Computed values

MgSnN2 (magnesium tin nitride) in R3m, #160
functional: PET-OMAD-S (machine-learned potential)
remark: without LO-TO splitting
highest-frequency Γ mode without LO–TO splitting: 661 cm⁻¹

Ge2Y2Te5 in P-3m1, +1.5% biaxial strain in the (0001) plane
functional: HSE06@PBE
computed minimum direct band gap: 1.304 eV

ZrGeO4 in Cmmm
functional: GW (G0W0@PBE)
computed bandgap energy: 2.80 eV

MgNiO2 in R-3m, #166
functional: PBEsol
density: 5.258 g cm⁻³
nearest-neighbor distance averaged over all atoms: 2.086 Å
unit-cell edge length a: 2.979 Å
lattice parameter c: 14.17 Å
mean bond length between the Mg site and its 6 nearest neighbours: 2.086 Å

BiCdClS2 in Pnma, #62, biaxially strained by -3% in the (100) plane
functional: PET-OMat-S (machine-learned potential)
E_strain: 7.175 meV per atom
mean in-plane stress (negative in compression): -1.648 GPa

ordered Mg0.5Cd0.5S0.25Se0.25Te0.5 in Pmm2, #25, +1% (001) biaxial strain, out-of-plane dimension fixed
functional: r2SCAN
nearest-neighbor distance averaged over all atoms: 2.630 Å
shortest Mg–neighbor distance in the first coordination shell: 2.522 Å
longest Mg bond length in the first coordination shell: 2.793 Å

NaAg4Sb2 in R-3m
functional: PBE
formation enthalpy: -0.09 eV per atom

SnO (tin monoxide), two-dimensional (2D) nanosheet, biaxially strained in plane by +0.8%
functional: PBEsol
computed bandgap energy: 2.47 eV